Computed values

## a-HfO<sub>2</sub> with OH coverage of 6.7 nm⁻², O atom (bonded to H and Si, and to Hf of the surface; donating an H bond to O) of intact adsorbed SiMe3(OH), coverage 0.84 per nm²
r2SCAN on r2SCAN+rVV10 geometries results
remark: one small patch, and a learned potential made the glass
Q<sub>Bader</sub> of O (ground state): -1.50 e
Bader charge of O with the core hole (hole charge included): -0.90 e
core-hole-induced increase in the adsorbate's Bader electron count (overestimates CT): 0.18